{"compound": "clean molybdenum (110) surface", "system": "reaction toluidine → C7H8N* + H* (by N-H scission; toluidine = p-toluidine), 1.12 nm² of surface per supercell", "method": "r²SCAN+rVV10", "Bader charge of the reacting Mo atom at the transition state [e]": 0.26, "Bader charge of the reacting N atom at the transition state [e]": -1.16, "Bader charge of the reacting H atom at the transition state [e]": -0.01}